Formula  System  Theory  Remark  a<sub>iso</sub>(¹¹⁵In) [MHz]  ¹¹⁵In A-tensor principal value (smallest by absolute value) [MHz]  ¹¹⁵In hyperfine coupling tensor principal component (intermediate in magnitude) [MHz]  Principal value of A(¹¹⁵In) with the largest magnitude [MHz]
low-density amorphous InGaZnO<sub>4</sub> (4.75 g/cm³)  In atom (neighbours O at 2.10, 2.11, 2.15, 2.19 and 2.22 Å; nearest metal Ga at 3.01 Å; 7.28 Å from the defect) at an O vacancy holding one H (charge 0; as H on metal; the missing O was bonded to 1 Ga and 3 Zn; nearest metals Ga at 1.6 Å, Zn at 1.8 Å, Zn at 2.2 Å, Zn at 3.7 Å and Zn at 3.8 Å)  LAK on r2SCAN geometries  not checked against measurements; a learned potential made the glass; the isotropic part lacks core polarization; this form is never the stable one in HSE06  94.0  92.0  92.0  99.0